According to RPBE//rev-vdW-DF2, SiH3SiH2SiH2 adsorbed on Si-terminated tetragonal MoSi2(112) precovered with 3.6 (Cp) per nm² (1.65 nm² cell) (remark: the same calculation in rev-vdW-DF2 missed its lab check on clean surfaces; the layer rearranges into a higher form than its reference, and a lower one may exist; the search may have missed a lower arrangement of the layer; the clean surface's cell may differ in width) has an adsorption energy penalty vs. the clean surface (positive = weaker binding) of 1.43 eV.

According to rev-vdW-DF2, RuCp2 adsorbed on Ru(10-15) precovered with 1.8 (Cp) per nm² (1.69 nm² surface supercell) (remark: this method missed its lab check on clean surfaces; an adsorbate's ring lies on the surface, and has nearly left its metal; an adsorbed state may be short-lived; it binds differently on the clean surface) has an adsorption energy penalty vs. the clean surface (positive = weaker binding) of 0.81 eV.

According to RPBE//rev-vdW-DF2, Co(iPr-dad)2 adsorbed on Co/Si-terminated CoSi(100) precovered with 10.2 H per nm² (1.56 nm² cell, iPr-dad: 1,4-diisopropyl-1,4-diazabutadiene) (remark: the same calculation in rev-vdW-DF2 missed its lab check on clean surfaces; it binds differently on the clean surface) has an adsorption energy penalty vs. the clean surface (positive = weaker binding) of -0.42 eV.

At the rev-vdW-DF2 level, AlCl3 adsorbed on Al/Ni-terminated NiAl(110) precovered with 1.2 iPr-amd per nm² (1.64 nm² cell, iPr-amd: N,N'-diisopropylacetamidinate) (remark: this method missed its lab check on clean surfaces; the clean surface's cell may differ in width) shows an adsorption energy penalty vs. the clean surface (positive = weaker binding) of 0.09 eV.

According to rev-vdW-DF2, RhH(PF3)4 adsorbed on the Rh(111) surface precovered with 5.7 × 10^14 NH/cm² (1.57 nm² surface supercell) (remark: this method missed its lab check on clean surfaces; an adsorbed state may be short-lived; it binds differently on the clean surface) has an adsorption energy penalty vs. the clean surface (positive = weaker binding) of 0.17 eV.

At the rev-vdW-DF2 level, Mo(C6H6)(CO)3 on the (110) surface of molybdenum precovered with 9.1 oxygen atoms per nm² (1.75 nm² surface supercell) (remark: this method missed its lab check on clean surfaces; it may split as it lands) shows an adsorption energy penalty vs. the clean surface (positive = weaker binding) of 0.85 eV.

At the RPBE//rev-vdW-DF2 level, SiH4 adsorbed on Si-terminated MnP-type RhSi(011) (axes b < a < c) precovered with 8.8 Cl per nm² (1.58 nm² surface supercell) (remark: the same calculation in rev-vdW-DF2 missed its lab check on clean surfaces; it binds differently on the clean surface) shows an adsorption energy penalty vs. the clean surface (positive = weaker binding) of 0.09 eV.

According to r²SCAN+rVV10//rev-vdW-DF2, Si3H8* on Si-terminated C54-TiSi2(111) precovered by F* at 15.4 nm⁻² (1.36 nm² surface supercell) (remark: the same calculation in rev-vdW-DF2 missed its lab check on clean surfaces; the surface itself rearranges; the layer rearranges into a lower form than its reference; an adsorbed state may be short-lived; it may split as it lands; the layer has a lower arrangement that the search missed; may include a further rebuilding of the surface; it binds differently on the clean surface) has an adsorption energy penalty vs. the clean surface (positive = weaker binding) of 0.50 eV.

According to r²SCAN+rVV10//rev-vdW-DF2, AlH(CH3) adsorbed on the CO-precovered Al-terminated RuAl(100) surface (11.2 CO/nm²) (1.07 nm² surface supercell) (remark: the same calculation in rev-vdW-DF2 missed its lab check on clean surfaces; the layer rearranges into a higher form than its reference, and a lower one may exist; an adsorbed state may be short-lived; it binds differently on the clean surface) has an adsorption energy penalty vs. the clean surface (positive = weaker binding) of 0.66 eV.

According to r²SCAN+rVV10//rev-vdW-DF2, SiHCl3 adsorbed on Si-terminated CoSi2(111) with 3.4 EtCp groups per nm² adsorbed beforehand (1.49 nm² surface supercell) (remark: the same calculation in rev-vdW-DF2 missed its lab check on clean surfaces; the layer has a lower arrangement that the search missed; the clean surface's cell may differ in width) has an adsorption energy penalty vs. the clean surface (positive = weaker binding) of -0.03 eV.

According to optB88-vdW//rev-vdW-DF2, Si3H8 adsorbed on Ni/Si-terminated NiSi(111) precovered with 6.9 Cl per nm² (1.16 nm² cell) (remark: the same calculation in rev-vdW-DF2 missed its lab check on clean surfaces; an adsorbed state may be short-lived; it binds differently on the clean surface) has an adsorption energy penalty vs. the clean surface (positive = weaker binding) of 0.06 eV.

According to optB88-vdW//rev-vdW-DF2, HI on Cp-precovered Ir(111) (1.9 Cp/nm²) (1.61 nm² surface supercell) (remark: the same calculation in rev-vdW-DF2 missed its lab check on clean surfaces; the layer rearranges into a lower form than its reference; an adsorbed state may be short-lived; the clean surface was searched harder than the layer; the clean surface's cell may differ in width; it binds differently on the clean surface) has an adsorption energy penalty vs. the clean surface (positive = weaker binding) of 0.16 eV.

According to r²SCAN+rVV10//rev-vdW-DF2, SiH3N(CH3)2 adsorbed on Si-terminated NiSi2(111) precovered with 8.7 Cl per nm² (1.15 nm² cell) (remark: the same calculation in rev-vdW-DF2 missed its lab check on clean surfaces; the surface itself rearranges; it binds differently on the clean surface) has an adsorption energy penalty vs. the clean surface (positive = weaker binding) of 0.68 eV.

According to r²SCAN+rVV10//rev-vdW-DF2, SiH3SiHSiH3/NbSi2(10-12) (Si-terminated, Si precoverage 13.7 nm⁻²) (1.53 nm² surface supercell) (remark: the same calculation in rev-vdW-DF2 missed its lab check on clean surfaces; an adsorbed state may be short-lived; the layer has a lower arrangement that the search missed) has an adsorption energy penalty vs. the clean surface (positive = weaker binding) of 0.72 eV.